compound & case & functional & remark & segregation energy from a substitutional site in bulk Cu (negative if bound) (most stable site) [eV] \\
\hline
Ag at the fcc Cu Σ9 (221)[1-10] symmetric tilt GB & one solute atom per 0.77 nm² & PBEsol & the same calculation in r2SCAN missed its lab check & -0.22 \\